{"compound": "low-density non-crystalline InGaZnO4 (mass density 5.24 g/cm³)", "system": "O atom (bonded to 2 In and 2 Zn; 2.57 Å from the defect) at interstitial H (charge -1; as a hydroxyl; nearest metals Ga at 2.4 Å, Zn at 2.5 Å, Ga at 2.6 Å, Zn at 2.6 Å and Zn at 3.0 Å)", "method": "HSE06 on r²SCAN geometries", "remark": "such values missed their lab check; a learned potential made the glass; metals trap two of the electrons, and in HSE06 such forms are almost never as stable as charge +1; includes a lasting rearrangement of the glass", "¹⁷O NMR quadrupolar coupling parameter C_Q [MHz]": -2.99}
{"compound": "a-SiO2 slab with 4.1 surface OH per nm²", "system": "reaction O-H* + HfCp(OMe)3 → O-Hf(C5H5)(OMe)2* + MeOH (HfCp(OMe)3 = (cyclopentadienyl)trimethoxohafnium), 1.45 nm² cell, gas at 10 Pa", "method": "transition-state theory on r²SCAN+rVV10", "remark": "not checked against measurements; one patch of a glass that a learned potential made; the slab has a lower form", "Arrhenius activation energy for product desorption into the gas phase at 250 °C [eV]": 0.54, "log10 of the frequency factor for desorption of the gaseous product in s⁻¹ at 250 °C": 16.9, "log10 of the first-order rate constant for desorption of the gaseous product in s⁻¹ at 250 °C": 11.7}
{"compound": "diamond cubic elemental silicon", "space_group": "Fd-3m, No. 227", "system": "interstitial hydrogen, in the lowest form on its migration path", "method": "r2SCAN meta-GGA", "remark": "this method missed its lab check", "lowest diagonal component of the elastic dipole tensor in its principal axes, for charge state -1 and a Fermi level at the valence band edge (positive if it swells the crystal) [eV]": -1.2, "second-largest principal value of the elastic dipole tensor Pij at q = -1 with the Fermi level at the valence band edge (positive sign for expansion) [eV]": 0.9, "P_max(q = -1, EF = E_VBM), largest eigenvalue of the elastic dipole tensor (positive = expansion) [eV]": 0.9}
{"compound": "Zr + Pt system (two neutral atoms in free space)", "system": "lowest electronic state found, head-on collision, by centre-of-mass energy", "method": "scalar-relativistic MP2", "remark": "not checked against measurements; lacks spin-orbit coupling, which matters here; far from CCSD(T), as second order isn't enough", "distance of closest approach at 1 eV [Å]": 1.704, "distance of closest approach at 3 eV [Å]": 1.664, "distance of closest approach at 10 eV [Å]": 1.561}